Simulation summary

We ran r²SCAN on V5Sn2Si (I4/mcm) and found that its maximum on-site magnetic moment is 1.70 Bohr magnetons, its μ_0M_s is 0.00 T, its abs((N_↑ − N_↓)/(N_↑ + N_↓)) at EF is 0.0 % and its min(E_non-FM) − EFM is -77 meV per magnetic atom.

When orthorhombic barium chloride (Pnma, #62) is calculated with r²SCAN, the magnetic moment per atom is 0.00 μB/atom.